Calculated properties

Crystal  Space group  Case  Method  Result
Na3RhAu2Sn3  P-62m, hexagonal  -  r²SCAN  V/N 21.3 A^3/atom
Ba4Fe3Ti(SO4)8  P-1, triclinic  -  r2SCAN+U  compression modulus 39 GPa
ThRu2Be2  Fddd  (133) surface  r²SCAN  workfunction 3.95 eV
Os2HfSi  Fm-3m, cubic  -  r²SCAN  V/N 14.8 A^3/atom
Zr4VN  C2/c, monoclinic  -  r²SCAN  calculated electronic band gap 0.00 eV
ThZr2O6  P-1  (01-1) surface  r²SCAN  γ_surf 1.01 J/m²
Ra3In4Se5  P-3m1, trigonal  -  r2SCAN+rVV10  D_calc 6.34 g/cm^3; signed distance to the hull of all other phases (positive above) 83 meV/atom; cohesive energy 3.71 eV atom⁻¹
GdFeSb17As5S36  P1, triclinic  -  r2SCAN+rVV10  elastic shear modulus 15 GPa; Young's modulus 37 GPa
Cd17Al2Si6O32  P-1, triclinic  neutral v_{Cd}, in the cadmium-rich limit  r²SCAN  E_form 2.98 eV
shandite-type Co3InSnS2  -  -  r²SCAN  D_calc 7.32 g/cm^3; signed distance to the hull of all other phases (positive above) 34 meV/atom; cohesive energy 4.01 eV atom⁻¹
Nb2S  Cmcm, orthorhombic  -  r2SCAN+D4  D_calc 7.24 g/cm^3; signed distance to the hull of all other phases (positive above) 17 meV/atom; density of states at the Fermi energy 0.37 per eV per atom
Zr4Be2Al2C7  P-3m1, trigonal  -  r²SCAN  V/N 11.8 A^3/atom